DFT results

orthorhombic P2W, Sn substituting for P (4-fold site), 1 in 24 / HSE06 / density of states within about 0.4 eV of the Fermi level: 0.165 states/eV per atom
intermetallic Mo7Ag [No. 12], neutral Mo antisite on the Ag site, 32-atom cell / PBEsol / density of states within about 0.4 eV of the Fermi level: 0.698 states/eV per atom
Sr2CoAuN [P4/mmm], Ga substituting for Au, 1 in 6 / HSE06 / density of states within about 0.4 eV of the Fermi level: 0.378 states/eV per atom
Na2CoS2 [Ibam], As substituting for S, 1 in 12 / HSE06 / density of states within about 0.4 eV of the Fermi level: 0.033 states/eV per atom / spin polarisation near the Fermi level: 98.43 % / net spin moment of the cell: 17 μB / largest spin moment on one atom: 2.441 μB
As3P12Sb [No. 160] / r2SCAN+D3(BJ) / density of states within about 0.4 eV of the Fermi level: 0.181 states/eV per atom
V8Co3Pd9 [Cm] / r²SCAN (remark: doubtful) / density of states within about 0.4 eV of the Fermi level: 0.844 states/eV per atom / spin polarisation near the Fermi level: 6.18 % / largest spin moment on one atom: 1.499 μB
intermetallic SrRhGa6 [No. 123], neutral native Rh interstitial, 32-atom cell / HSE06 / density of states within about 0.4 eV of the Fermi level: 0.302 states/eV per atom
YSc2 [P-3m1] / LDA / density of states within about 0.4 eV of the Fermi level: 1.793 states/eV per atom